Computed values

Q: What does rVV10 give for a 2D form of monoclinic TaBiS2Se2 (Cm, monoclinic) (2 layers thick) (remark: doubtful)?
A: The near-Fermi-level density of states (DOS, window half-width ≈ 0.2 eV) is 0.255 states/eV per atom.

Task: estimate the LDA result for fluorite-type TiH2(111) (12.8 Å slab).
Answer: near-Fermi-level density of states (DOS, window half-width ≈ 0.2 eV) 0.742 states/eV per atom

Task: estimate the PBEsol result for MnP-type NiSi (Pnma, orthorhombic).
Answer: near-Fermi-level density of states (DOS, window half-width ≈ 0.2 eV) 0.264 states/eV per atom

Q: What does LDA give for a 2D form of trigonal HfTe2 (P-3m1, trigonal) (1 monolayer)?
A: The near-Fermi-level density of states (DOS, window half-width ≈ 0.2 eV) is 0.316 states/eV per atom.

Task: estimate the LDA result for monoclinic NiRuGe2 (P21, monoclinic) (remark: doubtful).
Answer: near-Fermi-level density of states (DOS, window half-width ≈ 0.2 eV) 0.214 states/eV per atom

Q: What does PBEsol give for tetragonal NiCoFe2 (P4/mmm, tetragonal)?
A: The near-Fermi-level density of states (DOS, window half-width ≈ 0.2 eV) is 1.183 states/eV per atom, the mean magnitude of the group velocity on the Fermi surface is 2.429 10⁵ m/s, the degree of spin polarisation around EF is -75.21 % and the maximum atom-resolved spin moment is 2.682 μB.

Task: estimate the r²SCAN result for rhombohedral NbZrC2(11-20) (R-3m, rhombohedral) (4.8 Å slab).
Answer: near-Fermi-level density of states (DOS, window half-width ≈ 0.2 eV) 0.482 states/eV per atom

Q: What does PBE give for a film, in (001) orientation, of TaC (about 13 Å thick, with molybdenum in place of the outermost tantalum)?
A: The near-Fermi-level density of states (DOS, window half-width ≈ 0.2 eV) is 0.429 states/eV per atom.